| Formula | Symmetry | System | Theory | Remark | Initial-state Zr 3d binding-energy shift from the perfect crystal (one atom 3.1 Å from the defect's centre) [eV] | Initial-state Zr 3d binding-energy shift from the perfect crystal (one atom 3.4 Å from the defect's centre) [eV] |
|---|---|---|---|---|---|---|
| ZrHfO4 | Pc | (Si_Hf + Mg_Hf) complex, polar orthorhombic phase, alternating Hf/Zr (001) layers, charge state -2 | r2SCAN | such values missed their lab check, which had only other elements | -0.06 | -0.57 |